When the reaction MoO2Cl2 → MoO2Cl* + Cl* at a full inhibitor layer of CF3C2H4SH (bound by CF3C2H4SH → C3H4SF3* + ½ H2; 5.9 per nm²) on bare Mo(110) (1.54 nm² cell) is calculated with r2SCAN+rVV10 (remark: not checked against measurements; from a constrained structure, not a true saddle; the inhibitors move aside, over an unknown barrier; the top may be a constrained point on the way into the layer), the transition-state energy relative to the separated reactants is 2.65 eV.

When tetrakis(dimethylamido)hafnium adsorbed on a full inhibitor layer of aniline (bound by aniline → C6H6N* + ½ H2; 2.7 per nm²) on bare W(110) (1.48 nm² cell) is calculated with transition-state theory on rev-vdW-DF2//r2SCAN+rVV10 (remark: not checked against measurements; with estimated vibrations), the kB T² d ln k_des/dT for molecular desorption at 250 °C is 0.71 eV, the log10[k_des,mol (s⁻¹)] at 150 °C is 10.6 and the log10[k_des,mol (s⁻¹)] at 250 °C is 12.3.

We ran transition-state theory on rev-vdW-DF2//r2SCAN+rVV10 on the reaction Ru(tmm)(CO)3 → Ru(tmm)(CO)2* + CO* (Ru(tmm)(CO)3 = tricarbonyl(trimethylenemethane)ruthenium) at a full inhibitor layer of benzoic acid (bound by PhCOOH → C7H5O2* + ½ H2; 1.9 per nm²), less one molecule per cell, on bare Ru(0001) surface (1.57 nm² supercell, gas pressure 10 Pa) (remark: not checked against measurements; from a constrained structure, not a true saddle; the product can fall back, so it assumes a further step that takes 1 s; with estimated vibrations) and found that its log10(r_net / s⁻¹) per site at 150 °C, competing reactions neglected is 2.4, its log10(r_net / s⁻¹) per site at 250 °C, competing reactions neglected is 2.0 and its log10(r_net / s⁻¹) per site at 350 °C, competing reactions neglected is 1.7.

We ran transition-state theory on r2SCAN+rVV10 on the reaction MoCl5 → MoCl4* + Cl* at a full inhibitor layer of benzaldehyde (bound by benzaldehyde → benzaldehyde*; 2.2 per nm²), less one molecule per cell, on bare (100) face of TiN (1.78 nm² supercell, gas pressure 10 Pa) (remark: not checked against measurements; an unconfirmed saddle; its electronic state is in doubt; other bonds change too; the inhibitors move aside, over an unknown barrier; the product can fall back, so it assumes a further step that takes 1 s; with estimated vibrations) and found that its log10(r_net / s⁻¹) per site at 250 °C, competing reactions neglected is 0.1, its log10(r_net / s⁻¹) per site at 400 °C, competing reactions neglected is 0.2 and its log10(r_net / s⁻¹) per site at 550 °C, competing reactions neglected is 0.2.

When the reaction C3H9OSi* + H2O → C3H10OSi + OH* at a full inhibitor layer of (dimethylamino)trimethylsilane (bound by SiMe3(NMe2) + H* → SiC3H9* + C2H7N; 2.8 per nm²) on model of the native oxide film on cobalt, wurtzite CoO(0001) with bridging OH at a surface density of 5.7 nm⁻² (1.40 nm² supercell, gas pressure 10 Pa) is calculated with transition-state theory on rev-vdW-DF2//r2SCAN+rVV10 (remark: r2SCAN+rVV10 missed its lab check on layers' densities and losses; a higher saddle may lie on the way; the saddle may be that of another motion; the top comes before the co-reactant splits; this method nearly closes the oxide's gap), the log10 of the backward rate constant (s⁻¹) at 250 °C is 7.4 and the lg of the reactive collision probability at the surface at 250 °C is -8.1.

When tris(acetylacetonato)ruthenium adsorbed on model Ru native oxide: disordered RuO2 overlayer on Ru(0001), 3.8 OH per nm² (lateral cell area: 1.57 nm²) is calculated with rev-vdW-DF2//r2SCAN+rVV10 (remark: not checked against measurements; its electronic state is in doubt; one patch of a glass that a learned potential made), the adsorption energy for molecular (undissociated) adsorption, negative if favorable is -1.41 eV.

When Mo(CO)6 adsorbed on (0001)-oriented wurtzite ZnO with a hydroxyl-terminated surface carrying 5.6 bridged OH groups/nm² (1.08 nm² supercell, gas pressure 10 Pa) is calculated with transition-state theory on ωB97M-V//r2SCAN+rVV10 (remark: not checked against measurements; the polar slab has an unscreened field), the log10 θeq of the intact molecule at 250 °C, neglecting reactions is -8.1.

When the reaction C10H23Si* + H2 → C10H24Si + H* at a full inhibitor layer of (dimethylamino)dimethyl(octyl)silane (bound by SiMe2(nOct)(NMe2) + H* → SiC10H23* + C2H7N; 0.7 per nm²) on methylated amorphous SiO2 (a model of SiOCH), with 2.8 Si-CH3 and 1.4 OH per nm² (1.45 nm² cell, gas at 10 Pa) is calculated with transition-state theory on HSE06-D3(BJ)//r2SCAN+rVV10 (remark: r2SCAN+rVV10 missed its lab check on layers' densities and losses; one patch of a glass that a learned potential made; the slab may have a lower form), the Arrhenius activation energy of the gaseous product's desorption step, 250 °C is 0.94 eV and the base-10 logarithm of the product desorption rate constant in s⁻¹ at 250 °C is 9.4.

We ran transition-state theory on rev-vdW-DF2//r2SCAN+rVV10 on HfCl4 adsorbed on a full inhibitor layer of butanethiol (bound by BuSH + NH2* → C4H9S* + NH3; 3.4 per nm²), less one molecule per cell, on dimerized Si(100)-(2×1) slab bearing one NH2 per dimer along one side of the row and one H per dimer along the other (lateral cell area: 1.18 nm²) (remark: not checked against measurements; with estimated vibrations) and found that its kB T² d ln k_des/dT for molecular desorption at 250 °C is 1.25 eV, its log10[k_des,mol (s⁻¹)] at 150 °C is 3.3, its log10[k_des,mol (s⁻¹)] at 250 °C is 6.2 and its log10[k_des,mol (s⁻¹)] at 350 °C is 8.1.

When the reaction O-[C3H9Si]* + InMe3 → O-InMe2* + [C3H9Si]Me (InMe3 = trimethylindium) at a full inhibitor layer of (dimethylamino)trimethylsilane (bound by SiMe3(NMe2) + H* → SiC3H9* + C2H7N; 2.5 per nm²) on amorphous HfO2 with 6.7 OH per nm² (1.19 nm² cell, gas at 10 Pa) is calculated with transition-state theory on r2SCAN+rVV10 (remark: not checked against measurements; from a constrained structure, not a true saddle; one patch of a glass that a learned potential made; with estimated vibrations), the log10(r_net / s⁻¹) per site at 150 °C, competing reactions neglected is -15.8, the log10(r_net / s⁻¹) per site at 250 °C, competing reactions neglected is -13.5 and the log10(r_net / s⁻¹) per site at 350 °C, competing reactions neglected is -11.9.

When the reaction Ru(chd)(CO)2* + H2 → Ru(chd)(CO)2(H2) (which leaves the surface) on a-Al2O3:OH (7.2 per nm²) with Ru(chd)(CO)2* from the Ru(chd)(CO)3 → Ru(chd)(CO)2* + CO step (1.11 nm² supercell, gas pressure 10 Pa) is calculated with transition-state theory on rev-vdW-DF2//r2SCAN+rVV10 (remark: not checked against measurements; one patch of a glass that a learned potential made; the saddle may be that of another motion; the slab has a lower form), the Arrhenius activation energy of the surface reaction starting from the adsorbed state at 250 °C is 0.67 eV, the common logarithm of the forward reaction rate coefficient (per second, from the adsorbed state) at 250 °C is 6.0, the log10 of the backward rate constant (s⁻¹) at 250 °C is 8.9 and the lg of the reactive collision probability at the surface at 250 °C is -7.2.

We ran transition-state theory on r2SCAN+rVV10 on MoCl5 adsorbed on a full inhibitor layer of trimethoxy(propyl)silane (bound by Si(nPr)(OMe)3 → SiC6H15O3* + ½ H2; 1.4 per nm²) on bare Co(0001) surface (lateral cell area: 1.47 nm²) (remark: not checked against measurements; with estimated vibrations) and found that its log10 of the pre-exponential factor for molecular desorption in s⁻¹ at 400 °C is 17.9.

When the reaction Ru(tmm)(CO)3 → C7H5O3Ru* + H* (by C-H scission, on the surface's metal atoms; Ru(tmm)(CO)3 = tricarbonyl(trimethylenemethane)ruthenium) on bare W2N(001) with the tetragonal β-Mo2N structure (lateral cell area: 1.46 nm²) is calculated with RPBE//r2SCAN+rVV10 (remark: r2SCAN+rVV10 missed its lab check on barriers; its electronic state is in doubt; the slab has a lower form), the transition-state energy relative to the separated reactants is -0.80 eV.

We ran HSE06-D3(BJ)//r2SCAN+rVV10 on tetrakis(dimethylamido)hafnium adsorbed on a full inhibitor layer of (3-aminopropyl)triethoxysilane (bound by APTES → SiC9H22NO3* + H*; 1.7 per nm²), less one molecule per cell, on amorphous Si3N4 film surface with NH2 and NH site densities of 4.3 and 4.3 nm⁻², respectively (lateral cell area: 1.16 nm²) (remark: not checked against measurements; one patch of a glass that a learned potential made; the slab has a lower form) and found that its adsorption energy for molecular (undissociated) adsorption, negative if favorable is -1.02 eV.

We ran transition-state theory on optB88-vdW//r2SCAN+rVV10 (no better than guessing on published processes) on the initial uptake of bis(2,4-dimethylpentadienyl)ruthenium with no inhibitor on bare Ru(0001) versus amorphous Al2O3 with 7.2 OH per nm² (precursor at 10 Pa) (remark: r2SCAN+rVV10 missed its lab check on sticking probabilities; first steps on ideal surfaces, not a film's selectivity; one patch of a glass that a learned potential made; the slab has a lower form; this approach missed its lab check on selectivity; uptake on Al2O3 may be too low; uptake on Ru(0001) may be too high) and found that its decadic logarithm of the uptake rate ratio r(Ru(0001))/r(Al2O3) at 250 °C is 5.8 and its decadic logarithm of the uptake rate ratio r(Ru(0001))/r(Al2O3) at 350 °C is 5.8.

We ran ωB97M-V//r2SCAN+rVV10 on the reaction C5H13O2Si* + H* → C3H8 + C2H6O2Si* at a full inhibitor layer of trimethoxy(propyl)silane (bound by Si(nPr)(OMe)3 + H* → SiC5H13O2* + CH4O; 2.0 per nm²) on amorphous WO3 with 4.1 OH per nm² (a model of tungsten's native oxide) (1.46 nm² cell) (remark: r2SCAN+rVV10 missed its lab check on layers' densities and losses; a structure isn't fully relaxed; one patch of a glass that a learned potential made) and found that its reaction energy including product desorption is 1.98 eV and its desorption energy of the gaseous by-product is 0.17 eV.